Computed values

With r2SCAN+SOC, we obtain for trigonal In5AlAs2Sb4 (space group P3m1) an enthalpy of formation of -0.27 eV/atom.
Calculations on orthorhombic Hf2NbN (space group Cmmm) with r2SCAN+SOC yield an enthalpy of formation of -0.87 eV/atom.
With LDA, we obtain for rhombohedral Cs3TeO3F3 (space group R3) (remark: doubtful: it includes the strain energy of another functional's geometry) an enthalpy of formation of -2.24 eV/atom.
Calculations on tetragonal Cs2MgSnTe4 (space group I-42m) with HSE06 (remark: doubtful: it includes the strain energy of another functional's geometry) yield an enthalpy of formation of -0.89 eV/atom.